Simulation summary

HSE06 on r2SCAN+rVV10 geometries run on Zn₀.₆₇Mg₀.₃₃O in the layered hexagonal phase constrained to stay flat, with Se replacing 8.33% of the anions, 0 GPa, Zn₃₂Mg₁₆O₄₄Se₄ quasirandom supercell, single configuration (remark: not checked against measurements) finished: valence-band maximum relative to that of the wurtzite phase, aligned at the anions = 0.15 eV, CBM offset from the wurtzite phase with alignment at the anions = 0.07 eV
HSE06 on r2SCAN+rVV10 geometries run on layered hexagonal (held flat) GaN with P on 2.08% of the anion sites, stress-free, Ga48PN47 cell (remark: not checked against measurements) finished: valence-band maximum relative to that of the wurtzite phase, aligned at the anions = 0.27 eV, CBM offset from the wurtzite phase with alignment at the anions = -0.05 eV
HSE06 on r2SCAN+rVV10 geometries run on ZB AlN containing 25% zinc and 25% germanium (cation basis), 0 GPa, Al₂₄Zn₁₂Ge₁₂N₄₈ quasirandom supercell, single configuration (remark: not checked against measurements) finished: valence-band maximum relative to that of the wurtzite phase, aligned at the anions = -0.10 eV, CBM offset from the wurtzite phase with alignment at the anions = -0.03 eV
HSE06 on r2SCAN+rVV10 geometries run on sphalerite-type AlN with 2.08% Hf occupancy of the cation sites and 2.08% C occupancy of the anion sites, 0 GPa, Al₄₇HfCN₄₇ quasirandom supercell, single configuration (remark: not checked against measurements) finished: valence-band maximum relative to that of the wurtzite phase, aligned at the anions = 0.11 eV, CBM offset from the wurtzite phase with alignment at the anions = -1.27 eV
HSE06 on r2SCAN+rVV10 geometries run on ZB GaN containing 12.5% zinc and 12.5% tin (cation basis), 0 GPa, Ga₃₆Zn₆Sn₆N₄₈ quasirandom supercell, single configuration (remark: not checked against measurements) finished: valence-band maximum relative to that of the wurtzite phase, aligned at the anions = -0.23 eV, CBM offset from the wurtzite phase with alignment at the anions = -0.03 eV
HSE06 on r2SCAN+rVV10 geometries run on layered hexagonal (held flat) GaN with Zn on 16.7% of the cation sites and Ge on 16.7% of the cation sites, stress-free, one quasi-random Ga32Zn8Ge8N48 cell (remark: not checked against measurements) finished: valence-band maximum relative to that of the wurtzite phase, aligned at the anions = 0.05 eV, CBM offset from the wurtzite phase with alignment at the anions = -0.09 eV
HSE06 on r2SCAN+rVV10 geometries run on rocksalt AlN co-doped with 8.33% Si on the cation sublattice and 8.33% C on the anion sublattice, 0 GPa, Al₄₄Si₄C₄N₄₄ quasirandom supercell, single configuration (remark: not checked against measurements) finished: valence-band maximum relative to that of the wurtzite phase, aligned at the anions = 0.53 eV, CBM offset from the wurtzite phase with alignment at the anions = 0.06 eV
HSE06 on r2SCAN+rVV10 geometries run on layered hexagonal (held flat) AlN with Be on 16.7% of the cation sites and Ti on 16.7% of the cation sites, stress-free, one quasi-random Al32Be8Ti8N48 cell (remark: not checked against measurements) finished: valence-band maximum relative to that of the wurtzite phase, aligned at the anions = 1.18 eV, CBM offset from the wurtzite phase with alignment at the anions = -0.47 eV
HSE06 on r2SCAN+rVV10 geometries run on Al₀.₇₅Sc₀.₂₅N in the layered hexagonal phase constrained to stay flat, with P replacing 2.08% of the anions, 0 GPa, Al₃₆Sc₁₂PN₄₇ quasirandom supercell, single configuration (remark: not checked against measurements) finished: valence-band maximum relative to that of the wurtzite phase, aligned at the anions = 1.15 eV, CBM offset from the wurtzite phase with alignment at the anions = -0.23 eV
HSE06 on r2SCAN+rVV10 geometries run on zinc blende AlN with Fe on 4.17% of the cation sites, stress-free, one quasi-random Al46Fe2N48 cell (remark: not checked against measurements) finished: valence-band maximum relative to that of the wurtzite phase, aligned at the anions = -0.03 eV, CBM offset from the wurtzite phase with alignment at the anions = -0.30 eV